Computed values

We ran r2SCAN+rVV10 on a shorted capacitor of polar (Pca21) ZrO2 (111) between Ru(0001) electrodes (6 cation planes thick, hcp Ru strained to fit the film, abrupt single-domain model, polarization counted from cubic fluorite, with 1/2 O added for each outermost cation at its top interface) (remark: not checked against measurements; such voltages were far off in lab checks, mostly with the wrong sign) and found that its (φ$_n$^top − φ$_n$^bottom)/e at zero displacement field is 0.34 V. We ran r2SCAN+rVV10 on a short-circuited Rh(111)/Hf$_{0.5}$Zr$_{0.5}$O$_2$(111)/Rh(111) capacitor with the film in the ferroelectric Pca2_1 phase (6 cation planes thick, ordered alloy, fcc Rh strained to fit the film, abrupt single-domain model, polarization counted from cubic fluorite, with 1/2 O removed and 1/2 N added for each outermost cation at its top interface) (remark: not checked against measurements; such voltages were far off in lab checks, mostly with the wrong sign) and found that its (φ$_n$^top − φ$_n$^bottom)/e at zero displacement field is -0.29 V. When the Pt(111)/w-Al$_{0.67}$Sc$_{0.33}$N(0001)/Pt(111) capacitor in short circuit (8 cation planes thick, ordered alloy with zigzag chains of the rarer cation, fcc Pt strained to fit the film, single domain, with In in place of all the outermost cations at its top interface) is calculated with LDA on r2SCAN+rVV10 geometries (remark: not checked against measurements; a band edge is near the Fermi level in r2SCAN+rVV10, so carriers may spill into the film; an interface reacted; such voltages were far off in lab checks, mostly with the wrong sign), the (φ$_n$^top − φ$_n$^bottom)/e at zero displacement field is 0.77 V. When a shorted capacitor of tetragonal (P4mm) PbZr0.5Ti0.5O3 (001) between Co-ended CoAl(001) electrodes (16 cation planes thick, ending in (Zr,Ti)O2 below and PbO above, ordered alloy, CsCl-type CoAl strained to fit the film, abrupt single-domain model) is calculated with r2SCAN+rVV10 (remark: not checked against measurements; sensitive to spin; a band edge is near the Fermi level in r2SCAN+rVV10, so carriers may spill into the film; such voltages were far off in lab checks, mostly with the wrong sign), the (φ$_n$^top − φ$_n$^bottom)/e at zero displacement field is 0.18 V.